Simulation summary

formula, symmetry, system, measured, theory, remark, result
Cd3Zn3S2Te4, "P3m1, no. 156", shear strain of +1.12% between the [1-100] and [0001] directions, -, HSE06, -, computed E_gap 0.91 eV
γ-MoC, P-6m2, +3% biaxial strain in the (10-10) plane, "unstrained MoC (γ, WC type, P-6m2): a = 2.9, c = 2.82 Å (phase in sintered diamond-Mo composite, X-ray diffraction); unstrained MoC (γ, hexagonal, P-6m2): density 8.65 g/cm³", r2SCAN, -, cell length c 2.902 Å; crystallographic density Dx 8.315 g/cm3; mean distance to the closest neighbouring atom 2.208 Å; shortest Mo–X distance (X in the first shell) 2.208 Å; maximum distance from Mo to its first-shell neighbors 2.240 Å; lattice strain perpendicular to the (10-10) planes -1.734 %
Ti4Al3, "P6/mmm, no. 191", -, -, LDA, without LO-TO splitting, maximum zone-center phonon frequency (no LO-TO splitting) 508 1/cm
Li2RbPSe2S2, Fmm2, -, -, r2SCAN, -, static k value 7.4
MgCaRh2Ge2, "P4mm, no. 99", -, -, r2SCAN, -, formation energy from the elements -0.69 eV per atom
La3In2, Immm, -1.2% biaxial strain in the (010) plane, -, r2SCAN, -, average DOS within approximately ±0.2 eV of the Fermi level 0.752 states/eV per atom; E_strain 1.905 meV/atom; average in-plane stress (tensile positive) -0.858 GPa
Mg2LaHgP3, "P6_3/mmc, no. 194", -, -, HSE06, -, computed E_gap 0.46 eV
Sc2GeTe4, C2/m, -, -, revPBE0, -, computed E_gap 1.24 eV
Sc2ZnO4, R3m, -, -, HSE06, -, lattice parameter a 3.379 Å; cell length c 26.17 Å; crystallographic density Dx 4.222 g/cm3; mean distance to the closest neighbouring atom 2.021 Å
ordered Sc0.5In0.25Ga0.25N, "Amm2, no. 38", -, -, PET-MAD-S 1.6 (machine-learned potential), -, formation energy from the elements -1.07 eV per atom
Li5H4F, "C2/m, no. 12", -, -, PBEsol, -, computed smallest direct gap 4.001 eV
Hf2PtSSe5, "P3m1, no. 156", -, -, rVV10, -, atomic volume 24.3 Å^3/atom
V2Se3Te, P-6m2, on the lattice of Mo2Se3Te, -, HSE06+D3(BJ), without LO-TO splitting, maximum zone-center phonon frequency (no LO-TO splitting) 386 1/cm
In2SnBi2, "C2/m, no. 12", "biaxially strained by +1% in the (100) plane, cell otherwise fixed", -, r2SCAN, doubtful, average DOS within approximately ±0.2 eV of the Fermi level 0.407 states/eV per atom
ordered Sc0.25In0.5Al0.25N, "R3m, no. 160", -, -, LDA, -, atomic volume 11.0 Å^3/atom
Mo2O3, "R-3c, no. 167", +0.5% uniaxial deformation along [11-20], -, HSE06, -, average DOS within approximately ±0.2 eV of the Fermi level 0.107 states/eV per atom
YGaAl2N4, "Pmm2, no. 25", "+3.6% uniaxial deformation along [010], cell otherwise fixed", -, r2SCAN, -, mean distance to the closest neighbouring atom 1.981 Å; shortest Al–X distance (X in the first shell) 1.921 Å; maximum distance from Al to its first-shell neighbors 2.007 Å
CuAgCdSnS2Te2, C2, -, -, PET-OMat-S (machine-learned potential), -, formation energy from the elements -0.28 eV per atom
SrB2PtO6, "R-3, no. 148", (11-20)-plane biaxial strain: +2%, -, r2SCAN, -, E_strain 5.688 meV/atom; average in-plane stress (tensile positive) 3.901 GPa
SiSe2, "Ibam, no. 72", under 6 GPa, -, HSE06+D3, -, maximum distance from Se to its first-shell neighbors 2.252 Å; (V − V0)/V0 -25.11 %
FrLiHgS2, "I-4m2, no. 119", shear strain of +2.25% between the [110] and [001] directions, -, PET-MAD-S 1.6+D3(BJ) (machine-learned potential), -, E_strain 0.660 meV/atom; shear component of the stress tensor 0.372 GPa
KSnH, "P2_1/m, no. 11", -, -, AFQMC, -, cohesive energy (E_coh) 2.447 eV per atom
Ti2TaS5Se, "P3m1, no. 156", -, -, HSE06+D3(BJ), -, average DOS within approximately ±0.2 eV of the Fermi level 0.235 states/eV per atom
Sc2ZrZn, "P4/mmm, no. 123", -, -, BLYP, -, average DOS within approximately ±0.2 eV of the Fermi level 1.131 states/eV per atom